First-principles data

formula; symmetry; system; functional; remark; result
CoCuO3; R-3, #148; -; GGA-PBEsol; -; frequency of the lowest Γ-point optical mode (negative values denote imaginary frequencies) 159.2 1/cm
ordered W0.5Mo0.5S2; Pc, #7; 2D slab, 1-layer-thick film; DFT-LDA; doubtful: it includes the strain energy of another functional's geometry; formation enthalpy -1.04 eV per atom
ordered Y3Mg1.5Zn0.5Ga; Cm, #8; -; r²SCAN; -; atomic volume 24.8 Å^3/atom
MnFe2Ni2; P4/mmm; (110) surface, 6.9 Å film; MACE-MPA-0 (machine-learned potential); -; γ_surf 2.48 J m-2